Calculated properties

crystal; space group; functional; constant-volume specific heat (Cv, 298 K) [J g⁻¹ K⁻¹]
B3KO6Zn; P-1; DFT (r2SCAN); 0.698
Ni5O8; R-3m; r²SCAN+U; 0.531